r2SCAN+SOC run on Y4AgZn (P4/mmm) finished: density of states within about 0.4 eV of the Fermi energy = 1.148 states/eV per atom
DFT-HSE06 run on ScNiC2 (No. 129), (100) facet, 6.7 Å slab finished: calculated band gap = 0.0 eV
DFT-r2SCAN run on Ba6IrPt2 (R-3), La substituting for Ba, 1 in 24 finished: density of states within about 0.4 eV of the Fermi energy = 0.643 states/eV per atom
PBEsol+D3(BJ) run on ordered Ga0.5Al1.5NP (No. 156), (11-20) facet, 8.7 Å slab finished: VBM depth below vacuum = 5.0 eV
DFT (LDA) run on Sc3Ru2IrAl3 (No. 189), (10-10) facet, 17.6 Å slab finished: density of states within about 0.2 eV of the Fermi energy = 0.591 states/eV per atom
vdW-DF3-opt1 run on CaRhP (P213), (001) surface, 12.3 Å film finished: work function φ = 4.0 eV
DFT-PBEsol run on Cu2ZnSiS4 (No. 31), sulfur-site oxygen (OS) (site 2 of 3), sublattice concentration 1/16 finished: substitutional energy = -1.4 eV
DFT-r2SCAN run on C15 TaV2 (No. 227), tantalum-site scandium (Sc(Ta)), sublattice concentration 1/8 finished: unit cell dimension a = 7.131 angstrom, mean dopant-site bond length (CN = 16) = 3.035 angstrom, change in average atomic volume = 1.254 %